DFT results

According to transition-state theory on optB88-vdW//r²SCAN+rVV10 (no better than guessing on published processes), the initial uptake of tricarbonyl(trimethylenemethane)ruthenium after the inhibitor (dimethylamino)trimethylsilane (100 Pa; a layer with a one-molecule gap in each cell wherever it stays) on bare Ru(0001) versus amorphous SiO2 with 4.1 Si-CH3 per nm² (precursor at 10 Pa) (remark: r2SCAN+rVV10 missed its lab check on sticking probabilities; first steps on ideal surfaces, not a film's selectivity; one patch of a glass that a learned potential made; the slab may have a lower form; this approach missed its lab check on selectivity; uptake on Ru(0001) may be too high; uptake on methylated SiO2 may be too low) has a log10 of the uptake rate on Ru(0001) over that on methylated SiO2 (150 °C) of 15.5, a log10 of the uptake rate on Ru(0001) over that on methylated SiO2 (250 °C) of 12.9 and a log10 of the uptake rate on Ru(0001) over that on methylated SiO2 (350 °C) of 11.2.